DFT results

Q: What does r2SCAN with HSE06 band edges give for V3Si on GaP(110) (remark: this method failed a lab check: a barrier's change between two contacts on one III–V crystal; this method failed a lab check: a barrier's change between two nitrides or other such compounds on Si or Ge)?
A: The Schottky barrier Φn is 1.27 eV and the Schottky barrier Φp is 0.966 eV.

Q: What does r2SCAN+rVV10 give for fluorite CaF2(110) on a hexagonal ZnO(11-20) substrate, fit 3?
A: The work per unit area to separate the interface into two free surfaces is 0.748 J/m2, the shortest nearest-neighbor distance across the interface is 2.00 Å and the interface dipole is -1.19 eV.